{"compound": "amorphous form of InGaZnO4", "system": "Zn atom (bonded to 4 O; to 5 O without the defect; 3.99 Å from the defect) at interstitial H (charge -1; as H on metal; nearest metals Ga at 1.6 Å, Zn at 1.8 Å, Zn at 2.9 Å, Zn at 3.2 Å and Zn at 3.3 Å)", "method": "DFT (r2SCAN)", "remark": "not checked against measurements; a learned potential made the glass; the structure isn't a minimum in HSE06; usually not the lowest form at this charge; without the cell's charged background, about 0.2 eV higher per unit of positive charge; with the core hole its sign may differ", "initial-state Zn 1s binding-energy shift (relative to its element's mean in the defect-free film) [eV]": 0.01, "initial-state Zn 1s binding-energy shift (relative to the same atom without the defect) [eV]": 0.00}